DFT results

r2SCAN+rVV10 run on TbTl2KBr6 in R3 finished: density of states effective mass for electrons = 7.3 m_e, CB effective density of states at 300 K = 5e+20 cm⁻³, energy distance from the lowest conduction band to the next = 0.14 eV, hole effective mass = 5.6 m_e, valence band DOS mass = 6.1 m_e, effective density of states in the valence band at 300 K = 3.7e+20 cm⁻³
r²SCAN run on PuBi2YO8 in C2/m finished: density of states effective mass for electrons = 16 m_e, CB effective density of states at 300 K = 1.6e+21 cm⁻³, energy of the next same-spin conduction band above the lowest conduction band = 0.00 eV, hole effective mass = 2.0 m_e, valence band DOS mass = 3.3 m_e, effective density of states in the valence band at 300 K = 1.5e+20 cm⁻³
r2SCAN+U run on FeLiSi2O6 pyroxene in C2/c finished: density of states effective mass for electrons = 24 m_e, CB effective density of states at 300 K = 2.9e+21 cm⁻³, energy of the next same-spin conduction band above the lowest conduction band = 0.00 eV, hole effective mass = 4.1 m_e, valence band DOS mass = 6.2 m_e, effective density of states in the valence band at 300 K = 3.9e+20 cm⁻³
r²SCAN run on silver titanyl phosphate in C2/c finished: density of states effective mass for electrons = 5.2 m_e, CB effective density of states at 300 K = 3e+20 cm⁻³, energy distance from the lowest conduction band to the next = 0.03 eV, hole effective mass = 7.3 m_e, valence band DOS mass = 11 m_e, effective density of states in the valence band at 300 K = 9e+20 cm⁻³
r2SCAN+U run on PbFeSe2O8 in C2/m finished: density of states effective mass for electrons = 0.63 m_e, CB effective density of states at 300 K = 1.2e+19 cm⁻³, energy of the next same-spin conduction band above the lowest conduction band = 0.52 eV, hole effective mass = 18 m_e, valence band DOS mass = 15 m_e, effective density of states in the valence band at 300 K = 1.5e+21 cm⁻³
r2SCAN+rVV10 run on GdCsSeS in P63mc finished: density of states effective mass for electrons = 1.0 m_e, CB effective density of states at 300 K = 2.5e+19 cm⁻³, energy of the next same-spin conduction band above the lowest conduction band = 0.00 eV, hole effective mass = 1.2 m_e, valence band DOS mass = 3.4 m_e, effective density of states in the valence band at 300 K = 1.6e+20 cm⁻³
r²SCAN run on Mg4MnN4 in P-1 finished: density of states effective mass for electrons = 3.2 m_e, CB effective density of states at 300 K = 1.4e+20 cm⁻³, energy of the next same-spin conduction band above the lowest conduction band = 0.23 eV, hole effective mass = 1.6 m_e, valence band DOS mass = 4.0 m_e, effective density of states in the valence band at 300 K = 2e+20 cm⁻³
r2SCAN+U+rVV10 run on NiHgCsCl6 in C2 finished: density of states effective mass for electrons = 9.4 m_e, CB effective density of states at 300 K = 7.2e+20 cm⁻³, energy of the next same-spin conduction band above the lowest conduction band = 2.98 eV, hole effective mass = 14 m_e, valence band DOS mass = 14 m_e, effective density of states in the valence band at 300 K = 1.3e+21 cm⁻³
r2SCAN+rVV10 run on Ho2NdK3S6 in C2/m finished: density of states effective mass for electrons = 1.4 m_e, CB effective density of states at 300 K = 4.1e+19 cm⁻³, energy distance from the lowest conduction band to the next = 0.46 eV, hole effective mass = 0.89 m_e, valence band DOS mass = 1.6 m_e, effective density of states in the valence band at 300 K = 5.3e+19 cm⁻³
r2SCAN+U run on Fe9O10 in P-1 finished: density of states effective mass for electrons = 17 m_e, CB effective density of states at 300 K = 1.8e+21 cm⁻³, energy of the next same-spin conduction band above the lowest conduction band = 0.00 eV, energy separation to the opposite-spin conduction band minimum = 0.99 eV, hole effective mass = 16 m_e, valence band DOS mass = 11 m_e
r²SCAN run on W3ZrRb2O12 in R-3m finished: density of states effective mass for electrons = 5.5 m_e, CB effective density of states at 300 K = 3.2e+20 cm⁻³, energy distance from the lowest conduction band to the next = 0.00 eV, hole effective mass = 2.9 m_e, valence band DOS mass = 11 m_e, effective density of states in the valence band at 300 K = 8.5e+20 cm⁻³
r2SCAN+rVV10 run on AgGdBaTe2Se in Cmcm finished: density of states effective mass for electrons = 0.64 m_e, CB effective density of states at 300 K = 1.3e+19 cm⁻³, energy of the next same-spin conduction band above the lowest conduction band = 0.14 eV, hole effective mass = 0.55 m_e, valence band DOS mass = 0.62 m_e, effective density of states in the valence band at 300 K = 1.2e+19 cm⁻³
r2SCAN+U run on NbFe3Ba3Si2O14 in P321 finished: density of states effective mass for electrons = 8.9 m_e, CB effective density of states at 300 K = 6.6e+20 cm⁻³, energy of the next same-spin conduction band above the lowest conduction band = 0.00 eV, energy separation to the opposite-spin conduction band minimum = 0.11 eV, hole effective mass = 5.6 m_e, valence band DOS mass = 2.9 m_e
r2SCAN+rVV10 run on C12H11ClO in Cc finished: density of states effective mass for electrons = 2.5 m_e, CB effective density of states at 300 K = 9.6e+19 cm⁻³, energy distance from the lowest conduction band to the next = 0.39 eV, hole effective mass = 3.6 m_e, valence band DOS mass = 4.3 m_e, effective density of states in the valence band at 300 K = 2.2e+20 cm⁻³
r2SCAN+rVV10 run on PdC10N2H10I2 in C2/m finished: density of states effective mass for electrons = 5.1 m_e, CB effective density of states at 300 K = 2.9e+20 cm⁻³, energy distance from the lowest conduction band to the next = 0.52 eV, hole effective mass = 4.3 m_e, valence band DOS mass = 8.1 m_e, effective density of states in the valence band at 300 K = 5.7e+20 cm⁻³
r2SCAN+rVV10 run on UHg2Tl2I6 in C2/m finished: density of states effective mass for electrons = 10 m_e, CB effective density of states at 300 K = 8.2e+20 cm⁻³, energy of the next same-spin conduction band above the lowest conduction band = 0.02 eV, hole effective mass = 2.2 m_e, valence band DOS mass = 2.8 m_e, effective density of states in the valence band at 300 K = 1.2e+20 cm⁻³